{"compound": "Cu5Au4Ni", "space_group": "P4/mmm", "system": "(110) surface, film 4.1 angstroms in thickness", "method": "r2SCAN", "computed energy gap [eV]": 0.00}
{"compound": "ThNa2F6", "space_group": "P-31m", "system": "(11-20) surface, film 5.6 angstroms in thickness", "method": "HSE12+SOC", "computed energy gap [eV]": 8.41}